DFT results

- MgCd₂ZnO₄ (C2/m, No. 12), (010) slab, 6.3 Å thick: HISS calculated direct band gap 2.188 eV